Simulation summary

Q: What does DFT-r2SCAN give for Au₄SnBi [F-43m]?
A: The average Bader charge of Au is -0.27 e, the average Bader charge of Sn is 0.56 e and the average Bader charge of Bi is 0.52 e.

Task: estimate the r2SCAN+U result for NiRhF6 [R-3].
Answer: average Bader charge of Ni 1.56 e, average Bader charge of Rh 2.05 e and average Bader charge of F -0.60 e

Q: What does DFT-r2SCAN give for LiSi₂As₃ [Cc]?
A: The average Bader charge of Li is 0.85 e, the average Bader charge of Si is 1.24 e and the average Bader charge of As is -1.11 e.

Task: estimate the r2SCAN+rVV10 result for Sr₄AsCl₅ [C2/m].
Answer: average Bader charge of Sr 1.55 e, average Bader charge of As -2.00 e and average Bader charge of Cl -0.84 e

Q: What does r2SCAN+rVV10 give for Lu(OH)₂Cl [Pnma]?
A: The average Bader charge of Lu is 2.25 e, the average Bader charge of O is -1.33 e, the average Bader charge of H is 0.59 e and the average Bader charge of Cl is -0.77 e.

Task: estimate the r2SCAN+U result for MgTi₂O₄ [P1].
Answer: average Bader charge of Mg 1.75 e, average Bader charge of Ti 2.01 e and average Bader charge of O -1.44 e

Task: estimate the r2SCAN+rVV10 result for TlAgYCl₅ [C2/c].
Answer: average Bader charge of Tl 0.77 e, average Bader charge of Ag 0.60 e, average Bader charge of Y 2.18 e and average Bader charge of Cl -0.71 e

Task: estimate the r2SCAN+rVV10 result for Ba3Ta2S8 [P2/m].
Answer: average Bader charge of Ba 1.54 e, average Bader charge of Ta 2.18 e and average Bader charge of S -1.12 e

Q: What does DFT-r2SCAN give for Ni₆RhGe [C2/m]?
A: The average Bader charge of Ni is 0.02 e, the average Bader charge of Rh is -0.30 e and the average Bader charge of Ge is 0.15 e.

Q: What does r2SCAN+rVV10 give for C₃H₁₀CdCl₂O₂S [Pna2₁]?
A: The average Bader charge of Cd is 1.27 e, the average Bader charge of H is 0.13 e, the average Bader charge of C is 0.02 e, the average Bader charge of O is -1.25 e, the average Bader charge of S is 1.23 e and the average Bader charge of Cl is -0.67 e.

Q: What does DFT-r2SCAN give for SrAgZn [Imm2]?
A: The average Bader charge of Sr is 1.34 e, the average Bader charge of Ag is -0.89 e and the average Bader charge of Zn is -0.45 e.

Task: estimate the DFT-r2SCAN result for Hf₂FeP [P2₁/m].
Answer: average Bader charge of Hf 1.46 e, average Bader charge of Fe -1.22 e and average Bader charge of P -1.70 e

Task: estimate the DFT-r2SCAN result for PbZrO₃ [Pnma].
Answer: average Bader charge of Pb 1.39 e, average Bader charge of Zr 2.67 e and average Bader charge of O -1.35 e

Q: What does DFT-r2SCAN give for Li₄MgPt₂In [P-4m2]?
A: The average Bader charge of Li is 0.85 e, the average Bader charge of Mg is 1.44 e, the average Bader charge of Pt is -2.47 e and the average Bader charge of In is 0.09 e.

Q: What does DFT-r2SCAN give for BaLa₂IrO₆(O₂) [P2/m]?
A: The average Bader charge of Ba is 1.62 e, the average Bader charge of La is 2.17 e, the average Bader charge of Ir is 2.19 e and the average Bader charge of O is -1.02 e.

Task: estimate the r2SCAN+U result for Ag₂NiMnO₄ [P2/m].
Answer: average Bader charge of Ag 0.54 e, average Bader charge of Ni 1.33 e, average Bader charge of Mn 1.99 e and average Bader charge of O -1.10 e

Task: estimate the DFT-r2SCAN result for Cr₂MnZn [P4mm].
Answer: average Bader charge of Cr 0.18 e, average Bader charge of Mn 0.15 e and average Bader charge of Zn -0.51 e

Q: What does DFT-r2SCAN give for YZrCu [Cmcm]?
A: The average Bader charge of Y is 1.45 e, the average Bader charge of Zr is -0.24 e and the average Bader charge of Cu is -1.21 e.

Task: estimate the DFT-r2SCAN result for Ag₂ZrAl [Fm-3m].
Answer: average Bader charge of Ag -1.12 e, average Bader charge of Zr 1.55 e and average Bader charge of Al 0.69 e

Task: estimate the r2SCAN+U result for Ba₂NpMoO₆ [I4/m].
Answer: average Bader charge of Ba 1.58 e, average Bader charge of Np 2.60 e, average Bader charge of Mo 2.01 e and average Bader charge of O -1.30 e

Task: estimate the DFT-r2SCAN result for Rh₂VIn [I4/mmm].
Answer: average Bader charge of Rh -0.85 e, average Bader charge of V 1.19 e and average Bader charge of In 0.52 e

Task: estimate the DFT-r2SCAN result for Sr3Mg7Ge4 [C2/m].
Answer: average Bader charge of Sr 1.30 e, average Bader charge of Mg 1.08 e and average Bader charge of Ge -2.86 e

Q: What does r2SCAN+U give for MnCr₂NbO₈ [Cmmm]?
A: The average Bader charge of Mn is 2.03 e, the average Bader charge of Cr is 2.02 e, the average Bader charge of Nb is 2.92 e and the average Bader charge of O is -1.12 e.

Task: estimate the DFT-r2SCAN result for Zr₂Pt₉Zn [P4/mmm].
Answer: average Bader charge of Zr 1.95 e, average Bader charge of Pt -0.52 e and average Bader charge of Zn 0.76 e